Calculations on ferroelectric lithium tantalate (R3c) (initial symmetry R3c) with PBE0@PBE yield a calculated lowest direct band-gap energy E_dir of 6.280 eV. In experiments on it, the smallest direct gap is 4.9 eV (298 K).